Simulation summary

elementary step cyclo[CH(O)CHCH2CH2CHCH]* + O* -> cyclo[CH(O)CHCHCH2CHCH]* + OH* on the Ir(100) surface by RPBE//rev-vdW-DF2 → activation energy Ea (reference: reactants adsorbed separately) 1.16 eV
Mo3Al in Pm-3n, Os on Mo's site by r²SCAN (remark: not checked against measurements) → defect formation energy of dissolved Os, chemical potentials fixed by bulk Os and bulk Mo 0.22 eV
amorphous Ga-Zn-O with Ga:Zn = 2:1, O atom (bonded to 1 Ga and 2 Zn; 3.64 Å from the defect) at interstitial H (charge -1; as a hydroxyl; nearest metals Ga at 2.4 Å, Ga at 2.4 Å, Ga at 2.7 Å, Zn at 2.8 Å and Ga at 3.1 Å) by r²SCAN (remark: such values missed their lab check; a learned potential made the glass; metals trap two of the electrons; includes a lasting rearrangement of the glass; the sign means little, as η is near 1) → ¹⁷O NMR quadrupolar coupling parameter C_Q -4.45 MHz, quadrupolar asymmetry 0.97
surface step SiCl3OC(CH3)(CHC(CH3)(O))* → acac* + SiCl3* on the Sc/Si-terminated ScSi(010) surface (axes c < a < b), acac: acetylacetonate by RPBE//rev-vdW-DF2 (remark: the path may rise further; it probably has a faster way to split; only an estimate, as no saddle converged) → transition-state energy referenced to the vapour-phase reactant -1.44 eV
a Ge dangling bond (backed by two Si and one Ge) near the interface of SiO2 on relaxed Si0.5Ge0.5(001), 0.9 Å into the Si0.5Ge0.5 from interface 1, total charge 0, reaction: Ge• + NH3 → Ge-NH2 + H by RPBE (remark: one path at one site in one model; the bonds that change differ from those named; the released atom ends up bonded, not free; not checked against measurements) → apparent activation energy relative to the separated neutral dangling bond and gas-phase NH3 1.47 eV, relative energy of the final state (zero: separated neutral dangling bond and NH3 gas molecule) 1.44 eV
amorphous In-Ga-O with In:Ga = 1:5, In atom (neighbours O at 2.09, 2.10, 2.11 and 2.54 Å; nearest metal Ga at 3.17 Å; 1.84 Å from the defect) with the most spin in its sphere at an O vacancy with one H 3.9 Å away (charge 0; as H on metal; the missing O was bonded to 1 In and 2 Ga; the metals nearest to the vacant site are Ga at 1.8 Å, In at 1.8 Å, Ga at 2.3 Å, In at 3.3 Å and Ga at 3.5 Å) by LAK on r²SCAN geometries (remark: not checked against measurements; a learned potential made the glass; the isotropic part lacks core polarization; this form is never the stable one in HSE06) → isotropic ¹¹⁵In HFCC 2614 MHz, ¹¹⁵In hyperfine interaction along the principal axis of weakest coupling 2538 MHz, principal value of A(¹¹⁵In) with the second-largest magnitude 2540 MHz, principal hyperfine parameter Aii of ¹¹⁵In (largest in magnitude) 2764 MHz
(0001) surface of AlN with three fluorine atoms for every four outermost aluminum atoms, N atom (bonded to 2 H and C, and to Al of the surface; donating 2 H bonds to F) of intact adsorbed aniline, adsorbate coverage of 1.00 per nm² by HSE06 ΔSCF on r²SCAN+rVV10 geometries (remark: its lab check passed, but had no case like this; the slab has an unscreened polarization field; the slab's own field lowers the top's lines by roughly 0.55 eV against the substrate's; a bond of the surface opens) → EB(N 1s) (adsorbate-free surface E_vac = 0, calibrated to one experimental line) 407.11 eV, XPS chemical shift of N 1s from the substrate component 3.62 eV
monoclinic P21/c HfO2 co-doped with Ca (3.12%) and Ta (6.25%) on the cation sublattice, zero pressure, one Hf29Ta2CaO64 SQS by GGA-PBEsol → mean static relative permittivity at constant strain 18.8, ε_min^S (static, smallest principal value) 15.2, intermediate principal static dielectric constant (strain-clamped) 19.5, largest principal static dielectric constant at fixed strain 21.6
V_O + H near the interface of m-HfO2(001) on amorphous SiO2, 2.5 Å from interface 1 in m-HfO2 by TASK (remark: one site in one model; a metastable level in HSE06; a nearby site is lower; a lower state of another sort isn't counted; the same calculation in HSE06 missed its lab check) → Et − EV (+1/0, m-HfO2) 4.41 eV
gas-phase dissociative electron attachment e⁻ + NbF4(NHtBu) → NbF4⁻ + NHtBu by PBE0-D3(BJ)//ωB97X-D3(BJ) (remark: not checked against measurements) → thermodynamic threshold energy at 0 K 1.86 eV
(101) surface of α-cristobalite SiO2 with 4.9 Q³ silanols per nm², reaction Y-O-H* + SiMe3(NMe2) → Y-O-SiMe3* + HNMe2 (next cycle's ligand exchange; following O-H* + YCp3 → O-Y(C5H5)2* + CpH and then O-Y(C5H5)2* + H2O → O-Y(C5H5)(OH)* + CpH and then O-Y(C5H5)(OH)* + H2O → O-Y(OH)2* + CpH; the grafted Y is bonded to three O and one OH of the surface), 1.63 nm² supercell by HSE06-D3(BJ)//r²SCAN+rVV10 (remark: a surface group had already gained or lost an atom, unlike in the equation; the reference surface relaxed to a lower form; the starting fragment isn't quite the equation's) → calculated E_gap (thin slab, incl. surface states, before reaction) 6.19 eV, vacuum-referenced highest occupied level of the unreacted slab -7.60 eV, slab LUMO energy relative to vacuum before the reaction step -1.41 eV, calculated thin-slab band gap with surface states for the product surface after any gaseous product has desorbed 6.08 eV, post-reaction HOMO level of the slab relative to E_vac (any gaseous by-product removed) -7.36 eV, E_LUMO − E_vac of the slab after reaction, with any gaseous byproduct removed -1.28 eV
amorphous HfO2 surface carrying 6.7 × 10¹⁴ OH/cm², band of the O-H stretch of hydrogen-bonded OH bonded to two Hf (one mode per cell) at the reacting site before the step O-H* + SiMe3(NMe2) → O-SiMe3* + HNMe2, cell area 1.2 nm² by GGA-PBEsol (remark: such values missed their lab check in r2SCAN+rVV10; one small patch, and a learned potential made the glass) → harmonic wavenumber 3332 cm⁻¹
cleavage of the ring–SiI bond in cyclo[C(CH2CH3)(SiI)CHCHCHCH]*, giving (EtCp)* and SiI*, on the (010) face of NiSi terminated by Ni/Si (axes b < a < c) by RPBE//rev-vdW-DF2 → activation barrier relative to the adsorbed reactant 0.88 eV
amorphous Ga-Zn-O with Ga:Zn = 5:1, O atom (bonded to 2 Ga and 1 Zn; 2.88 Å from the defect) at an O vacancy with two H 2.7 and 4.2 Å away (charge +2; as one H on metal and a hydroxyl; the missing O was bonded to 3 Ga; the metals nearest to the vacant site are Ga at 2.0 Å, Ga at 2.1 Å, Ga at 2.4 Å, Ga at 2.8 Å and Ga at 3.4 Å) by r²SCAN (remark: such values missed their lab check; a learned potential made the glass; the sign means little, as η is near 1) → ¹⁷O NMR quadrupolar coupling parameter C_Q -4.55 MHz, quadrupolar asymmetry 0.95
V2AlC (vanadium aluminium carbide) in No. 194, vacancy-mediated migration of Mo, occupying the Al lattice site, associated with a missing Al atom by optB86b-vdW on r²SCAN geometries (remark: not checked against measurements) → Eb(solute–vacancy), with Eb > 0 for attraction -0.03 eV
inward diffusion of F at the Nb(110) surface, 1.6 F atoms/nm², from its most stable site on the surface to that up to 2.15 Å deep by RPBE + harmonic transition-state theory on rescaled rev-vdW-DF2 geometries and vibrations (remark: not checked against measurements) → lg(k/s⁻¹) at 200 °C -30.5, lg(k/s⁻¹) at 300 °C -23.1, lg(k/s⁻¹) at 400 °C -17.8